According to HSE06 ΔSCF on r2SCAN geometries, an O atom (neighbours Ga at 1.89 Å (which has 4 O), Zn at 2.01 Å (4 O), Zn at 2.15 Å (3 O), In at 2.21 Å (6 O); 2.66 Å from the defect) at interstitial H (charge -1; as H on metal; nearest metals Zn at 1.6 Å, Zn at 1.7 Å, In at 3.1 Å, In at 3.4 Å and Zn at 3.4 Å) in amorphous 5:1:6 indium-gallium-zinc oxide (remark: not checked against measurements; a learned potential made the glass; usually not the lowest form at this charge; includes a lasting rearrangement of the glass; without the cell's charged background, about 0.2 eV higher per unit of positive charge) has an O 1s binding energy relative to the average for oxygen in the defect-free film of 0.58 eV.